Calculations on Ga<sub>2</sub>S<sub>2</sub>Se (Cc) with hybrid DFT (HSE06) yield a unit cell dimension a of 11.45 Å, a unit-cell parameter b of 6.683 Å, a unit cell dimension c of 7.227 Å, a volumetric mass density of 3.968 g/cm^3, an angle β between the conventional lattice vectors a and c of 121.2 ° and a longest center-to-vertex distance in the Ga coordination polyhedron of 2.457 Å.
Calculations on ordered In<sub>0.25</sub>Ga<sub>0.25</sub>Al<sub>0.5</sub>Sb (P-4m2) (under 2 GPa) with DFT (r2SCAN) yield a unit cell dimension a of 4.377 Å, a unit cell dimension c of 12.38 Å, a volumetric mass density of 5.082 g/cm^3, a ⟨d<sub>NN</sub>⟩ of 2.663 Å, a min. Ga–1NN distance of 2.648 Å and a longest center-to-vertex distance in the Ga coordination polyhedron of 2.648 Å.
Calculations on C<sub>3</sub>Ca<sub>2</sub> (C2/m) with DFT (r2SCAN) yield a unit cell dimension a of 5.379 Å, a unit-cell parameter b of 5.281 Å, a unit cell dimension c of 5.295 Å, a volumetric mass density of 2.649 g/cm^3, a ⟨d<sub>NN</sub>⟩ of 1.803 Å and an angle β between the conventional lattice vectors a and c of 104.4 °.
With DFT (r2SCAN), we obtain for N<sub>6</sub>Zn (C2) (uniaxial strain ∥ [100]: +1%) a unit cell dimension a of 11.07 Å, a unit-cell parameter b of 5.601 Å, a volumetric mass density of 2.511 g/cm^3, a ⟨d<sub>NN</sub>⟩ of 1.279 Å, a longest center-to-vertex distance in the N coordination polyhedron of 1.222 Å and an average transverse strain of -0.377 %.